{"compound": "Mg2ZnO3", "space_group": "C2/c", "system": "copper-for-zinc substitution, sublattice concentration 1/6", "method": "PBE", "calculated maximum gap around the Fermi energy [eV]": 1.349, "calculated electronic gap between occupied and empty levels [eV]": 0.321}